Y2TiPd9 [P4/mmm] / LDA / electronic density of states near the Fermi level (within about 0.4 eV) 0.534 states/eV per atom
ordered Sc1.5Al0.5N [P63/mmc], substitutional phosphorus on the nitrogen site (PN), 1 in 16 / MACE-MPA-0 (machine-learned potential) / substitutional energy 2.69 eV
Mg2ScPd2 [P-3m1], (11-20)-oriented surface, 9.0 Å film / HISS / electron work function 3.71 eV
CaLaCo4As4 [P4/mmm], (101) surface, 14.8 Å film / r2SCAN (remark: doubtful) / electronic density of states near the Fermi level (within about 0.2 eV) 0.487 states/eV per atom / spin polarisation near the Fermi level 4.18 %
Cs3PtO4 [I4/mmm], (100) surface, 13.5 Å film / SOGGA (remark: doubtful: it includes the strain energy of another functional's geometry) / surface energy γ 0.38 J/m²
Ba2PtCuSb2 [P-6m2], neutral antimony vacancy (VSb) (next to 3 Cu), 24-atom cell, from the pure elements / PBEsol (remark: doubtful) / defect formation enthalpy ΔHf 2.91 eV
ordered InSe0.75S0.25 [Pm], 2D form, 1 layer / rVV10 (remark: doubtful) / conduction band minimum below the vacuum level 4.75 eV
Ca4HfPtO8 [P2/m] / MACE-MPA-0 (machine-learned potential) / transverse acoustic velocity vT in polycrystalline form 3.145 km/s / elastic-constant Debye temperature TD 442.5 K